Simulation summary

Task: estimate the DFT-PBEsol result for fluorite MgF2 in Fm-3m (-3% uniaxial strain along [110]).
Answer: E_strain 1.390 meV atom⁻¹ and applied uniaxial stress (σ > 0 for tension) -1.484 GPa

Q: What does DFT-PBEsol give for Ni4Si3Ge in Pm (+3% uniaxial strain along [100])?
A: The E_strain is 5.101 meV atom⁻¹ and the applied uniaxial stress (σ > 0 for tension) is 3.062 GPa.